With vdW-DF-C09, we obtain for Nb on the Ta site (Nb_{Ta}) in WTaS4 [Pmmn] (1/4 substitution) a substitutional energy of -0.08 eV.

With DFT-HSE06, we obtain for MoTa2(100) surface [C2/m] (d_slab = 12.0 Å) a work function Φ of 3.92 eV.

Calculations on Co8Ir3Fe3 [Cmmm] with DFT-r2SCAN yield an average DOS within approximately ±0.4 eV of the Fermi level of 0.733 states/eV per atom, a spin polarization around the Fermi energy of -47.02 %, a largest local spin magnetic moment μ_spin of 3.124 μ_B and an enthalpy of mixing ΔH_mix from the I4/mmm end members Ir3Co4 and Fe3Co4 of -63.89 meV per atom.

With DFT-r2SCAN, we obtain for Pb2SeO4F2(001) surface [C2/c] (d_slab = 8.3 Å) a valence band maximum below the vacuum level of 6.50 eV.

Calculations on Si on the Tl site (Si_{Tl}) in TlKTe5 [Cm] (1/4 substitution) with DFT-HSE06 yield a substitutional energy of 1.82 eV.

With r2SCAN+rVV10, we obtain for a neutral vacant Pt site (Va_{Pt}) (site 4 of 5) in Pt14MoV [P4/mmm] (32-atom supercell, referenced to the pure elements) (remark: doubtful: it includes the strain energy of another functional's geometry) a formation energy of 1.50 eV.

With AM05, we obtain for Sn on the Ga site (Sn_{Ga}) in GaPd2Mg [P6_3/mmc] (1/8 substitution) (remark: doubtful: it includes the strain energy of another functional's geometry) a substitutional energy of 0.29 eV.

With DFT-HSE06, we obtain for a neutral interstitial He atom (He_{i}) in PuCl3 (plutonium(III) chloride) [P6_3/m] (24-atom simulation cell) a net spin magnetisation per cell of 30 μ_B and a largest local spin magnetic moment μ_spin of 4.976 μ_B.